DFT results

[DFT-LDA] Hf0.5Zr0.5O2 (polar orthorhombic, No. 29) doped with La and Nb on 12.5% and 12.5% of the cation sites respectively, stress-free, one quasi-random Hf12Zr12La4Nb4O64 cell (remark: not checked against measurements): ε∞ (mean) = 5.54
[GGA-PBEsol] t-HfO2:Nd (P42/nmc) with 6.25% Nd on the cation sublattice and 1.56% charge-compensating V_O on the O sublattice, clamped to the polar phase's (111) plane at +2% biaxial strain, in its own lowest orientation, one quasi-random Hf30Nd2O63 cell (remark: not checked against measurements; the tetragonal cell is distorted, and is tetragonal only on average): ε∞ (mean) = 5.06
[GGA-PBEsol] t-ZrO2:Lu (P42/nmc) with 6.25% Lu on the cation sublattice and 1.56% charge-compensating V_O on the O sublattice, clamped to the polar phase's (001) plane at -2% biaxial strain, in its own lowest orientation, one quasi-random Zr30Lu2O63 cell (remark: not checked against measurements): ε∞ (mean) = 5.52
[r2SCAN+rVV10] polar orthorhombic (Pca21) Hf0.5Zr0.5O2 with Y on 6.25% of the cation sites, Gd on 6.25% of the cation sites and compensating vacancies on 3.12% of the O sites, stress-free, one quasi-random Hf14Zr14Y2Gd2O62 cell (remark: not checked against measurements): ε∞ (mean) = 4.74
[HSE06 hybrid DFT] tetragonal (P42/nmc) HfO2 with Sr on 6.25% of the cation sites and compensating vacancies on 3.12% of the O sites, with the dopants filling adjacent cation planes in turn, normal to the polar phase's c axis, stress-free, Hf30Sr2O62 cell (remark: not checked against measurements; the tetragonal cell is distorted, and is tetragonal only on average): ε∞ (mean) = 4.33
[r2SCAN meta-GGA] t-ZrO2:Pr (P42/nmc) with 6.25% Pr on the cation sublattice and 1.56% charge-compensating V_O on the O sublattice, stress-free, one quasi-random Zr30Pr2O63 cell (remark: not checked against measurements): ε∞ (mean) = 5.01
[r2SCAN meta-GGA] Mn-doped monoclinic Hf0.5Zr0.5O2 (P21/c) with Mn on 9.38% of cation sites and charge-compensating vacancies on 4.69% of O sites, stress-free, one quasi-random Zr15Hf14Mn3O61 cell (remark: not checked against measurements): ε∞ (mean) = 4.64
[r2SCAN meta-GGA] HfO2, tetragonal, S.G. P42/nmc, cation sites 9.38% Y and 9.38% P, stress-free, one quasi-random Hf26Y3P3O64 cell (remark: not checked against measurements; the tetragonal cell is distorted, and is tetragonal only on average; the cell is held, and may deform if free): ε∞ (mean) = 4.44
[GGA-PBEsol] polar orthorhombic (Pca21) ZrO2 with Sr on 9.38% of the cation sites and compensating vacancies on 4.69% of the O sites, stress-free, one quasi-random Zr29Sr3O61 cell (remark: not checked against measurements): ε∞ (mean) = 5.25
[r2SCAN+rVV10] ZrO2, tetragonal, S.G. P42/nmc, cation sites 3.12% Lu and 3.12% Ta, stress-free, one quasi-random Zr30LuTaO64 cell (remark: not checked against measurements): ε∞ (mean) = 5.09
[r2SCAN+rVV10] polar orthorhombic (Pca21) ZrO2 with Al on 18.8% of the cation sites and compensating vacancies on 4.69% of the O sites, stress-free, one quasi-random Zr26Al6O61 cell (remark: not checked against measurements; the polar phase is strongly distorted): ε∞ (mean) = 4.68
[r2SCAN+rVV10] polar orthorhombic (Pca2_1) Hf0.5Zr0.5O2, Al on 6.25% of cation sites, Ce on 3.12% of cation sites, compensating O vacancies on 1.56% of O sites, stress-free, one quasi-random Zr15Hf14Al2CeO63 cell (remark: not checked against measurements): ε∞ (mean) = 4.89
[r2SCAN meta-GGA] t-Hf0.5Zr0.5O2:Gd (P42/nmc) with 6.25% Gd on the cation sublattice and 1.56% charge-compensating V_O on the O sublattice, clamped to the polar phase's (001) plane at -3% biaxial strain, in its own lowest orientation, one quasi-random Hf15Zr15Gd2O63 cell (remark: not checked against measurements): ε∞ (mean) = 4.85
[DFT-LDA] tetragonal (P42/nmc) HfO2 doped with 12.5 at.% Sn (cation basis), stress-free, one quasi-random Hf28Sn4O64 cell (remark: not checked against measurements; the tetragonal cell is distorted, and is tetragonal only on average): ε∞ (mean) = 5.13
[r2SCAN meta-GGA] Fe-doped monoclinic HfO2 (P21/c) with Fe on 18.8% of cation sites and charge-compensating vacancies on 4.69% of O sites, stress-free, one quasi-random Hf26Fe6O61 cell (remark: not checked against measurements; an electronic state is unsure): ε∞ (mean) = 4.78
[r2SCAN meta-GGA] Cd-doped monoclinic Hf0.5Zr0.5O2 (P21/c) with Cd on 6.25% of cation sites and charge-compensating vacancies on 3.12% of O sites, stress-free, one quasi-random Hf15Zr15Cd2O62 cell (remark: not checked against measurements): ε∞ (mean) = 4.64